DFT results

compound & case & theory & remark & result \\
\hline
a-In–Ga–Zn–O with cation ratio In:Ga:Zn = 1:4:1 & O atom (bonded to 1 In, 2 Ga and 1 Zn; 3.83 Å from the defect) at an O vacancy holding two H (charge +2; as one H on metal and a hydroxyl; the missing O was bonded to 1 In, 1 Ga and 1 Zn; nearest metals Ga at 2.1 Å, Zn at 2.2 Å, In at 2.7 Å, Ga at 2.8 Å and Zn at 3.1 Å) & LAK on r2SCAN geometries & such values missed their lab check; a learned potential made the glass & ¹⁷O quadrupolar coupling constant C_Q 2.49 MHz \\
reduced-density amorphous InGaZnO$_{4}$ (ρ = 5.24 g cm⁻³) & O atom (bonded to 1 In and 2 Ga; to 1 In, 2 Ga and 1 Zn without the defect; 3.29 Å from the defect) at an O vacancy with one H 2.3 Å away (charge +1; as H on metal; the missing O was bonded to 1 In, 1 Ga and 1 Zn; the metals nearest to the vacant site are In at 2.1 Å, Zn at 2.4 Å, Ga at 3.3 Å, In at 3.5 Å and Zn at 3.7 Å) & HSE06 on r2SCAN geometries & such values missed their lab check; a learned potential made the glass; includes a lasting rearrangement of the glass & ¹⁷O quadrupolar coupling constant C_Q 4.28 MHz \\
a-InGaO (In:Ga = 1:5) & O atom (bonded to 1 In and 2 Ga at 1.82 to 2.13 Å), pristine, quenched model 6 & HSE06 on r2SCAN geometries & such values missed their lab check; a learned potential made the glass & ¹⁷O quadrupolar coupling constant C_Q 5.73 MHz \\
a-InZnO (In:Zn = 1:2) & O atom (bonded to 1 In and 4 Zn; 3.00 Å from the defect) at interstitial H (charge -1; as H on metal; nearest metals Zn at 1.9 Å, In at 1.9 Å, Zn at 1.9 Å, Zn at 3.2 Å and Zn at 3.2 Å) & HSE06 on r2SCAN geometries & such values missed their lab check; a learned potential made the glass; usually not the lowest form at this charge; includes a lasting rearrangement of the glass & ¹⁷O quadrupolar coupling constant C_Q -1.73 MHz \\
amorphous In-Zn oxide (In:Zn = 5:1) & O atom (bonded to 4 In at 2.07 to 2.33 Å), defect-free, quenched sample 7 & HSE06 on r2SCAN geometries & such values missed their lab check; a learned potential made the glass & ¹⁷O quadrupolar coupling constant C_Q -3.65 MHz \\
a-In–Ga–Zn–O with cation ratio In:Ga:Zn = 1:3:2 & O atom (bonded to 1 In and 2 Ga; 2.54 Å from the defect) at an O vacancy (charge +2; the missing O was bonded to 1 In, 2 Ga and 1 Zn; nearest metals In at 2.1 Å, Zn at 2.3 Å, Ga at 2.4 Å, Ga at 2.4 Å and In at 2.8 Å) & HSE06 on r2SCAN geometries & such values missed their lab check; a learned potential made the glass & ¹⁷O quadrupolar coupling constant C_Q 4.31 MHz \\
a-InGaO (In:Ga = 2:1) & O atom (bonded to 2 In and 1 Ga; 2.75 Å from the defect) at an O vacancy holding one H (charge -1; as H on metal; the missing O was bonded to 3 In and 1 Ga; nearest metals In at 1.9 Å, Ga at 2.1 Å, In at 2.1 Å, In at 2.6 Å and In at 3.3 Å) & r²SCAN & such values missed their lab check; a learned potential made the glass; the structure isn't a minimum in HSE06; it may ionize in a larger cell; metals trap two of the electrons, and in HSE06 such forms are almost never as stable as charge +1 & ¹⁷O quadrupolar coupling constant C_Q 4.16 MHz; EFG asymmetry parameter η 0.43 \\
a-GaZnO (Ga:Zn = 5:1) & O atom (bonded to 2 Ga and 1 Zn; 3.07 Å from the defect) at an O vacancy (charge 0; the missing O was bonded to 2 Ga and 1 Zn; nearest metals Ga at 1.6 Å, Ga at 1.7 Å, Zn at 2.6 Å, Ga at 3.0 Å and Ga at 3.3 Å) & HSE06 on r2SCAN geometries & such values missed their lab check; a learned potential made the glass & ¹⁷O quadrupolar coupling constant C_Q 6.55 MHz \\
a-GaZnO (Ga:Zn = 2:1) & O atom (bonded to 3 Ga at 1.87 to 1.94 Å), pristine, quenched model 7 & HSE06 on r2SCAN geometries & such values missed their lab check; a learned potential made the glass & ¹⁷O quadrupolar coupling constant C_Q 5.99 MHz \\
a-In–Ga–Zn–O with cation ratio In:Ga:Zn = 2:3:1 & O atom (bonded to 2 In, 1 Ga and 1 Zn; 3.51 Å from the defect) at interstitial H (charge +1; as a hydroxyl; nearest metals Ga at 2.4 Å, Ga at 2.5 Å, Ga at 2.6 Å, In at 2.8 Å and Zn at 2.8 Å) & HSE06 on r2SCAN geometries & such values missed their lab check; a learned potential made the glass & ¹⁷O quadrupolar coupling constant C_Q 5.71 MHz \\
a-GaZnO (Ga:Zn = 1:1) & O atom (bonded to 2 Ga and 1 Zn; 3.48 Å from the defect) at an O vacancy holding one H (charge +1; as H on metal; the missing O was bonded to 2 Ga and 1 Zn; nearest metals Ga at 1.8 Å, Ga at 2.7 Å, Zn at 3.0 Å, Zn at 3.5 Å and Ga at 3.6 Å) & HSE06 on r2SCAN geometries & such values missed their lab check; a learned potential made the glass & ¹⁷O quadrupolar coupling constant C_Q 5.52 MHz \\
a-In–Ga–Zn–O with cation ratio In:Ga:Zn = 5:1:3 & O atom (bonded to 3 In and 1 Zn; 3.20 Å from the defect) at an O vacancy (charge 0; the missing O was bonded to 2 In and 2 Zn; nearest metals Zn at 1.5 Å, In at 1.9 Å, In at 2.0 Å, Zn at 2.9 Å and Zn at 3.5 Å) & HSE06 on r2SCAN geometries & such values missed their lab check; a learned potential made the glass; the structure isn't a minimum in HSE06 & ¹⁷O quadrupolar coupling constant C_Q -2.23 MHz \\